PET-OMat-S (machine-learned potential) gives GaAl$_2$B$_2$N$_5$ [Imm2, No. 44] (remark: without LO-TO splitting) a highest zone-center phonon of 962 cm-1.
HSE06 gives MnNi$_3$S$_4$ [P$\bar{4}$3m, No. 215] a bulk modulus of 76 GPa.
RPA@r2SCAN predicts that RuPt [P$\bar{6}$m2, No. 187] has a formation energy of 0.09 eV/atom.
PBEsol+DMFT predicts that Ta$_2$HfMoP$_4$ [P3m1, No. 156] has a computed band gap of 0.00 eV.
LDA predicts that HgSnZn2Te4 [C2/m] (remark: doubtful: it includes the strain energy of another functional's geometry) has a formation energy of -0.16 eV/atom.
PBEsol+D3(BJ) predicts that Ag$_2$Ga$_2$S$_3$Te [C2, No. 5] (+3% biaxial strain parallel to (001)) has a computed smallest direct gap of 0.583 eV.
PBEsol predicts that Mn$_3$HgTe$_4$ [P1, No. 1] (+3% strain along [010], no Poisson relaxation) has a magnetic moment of 0.00 μB/atom.
rMS-RPBEl gives YMoGe [P4/nmm] a volume of 19.9 Å³/atom.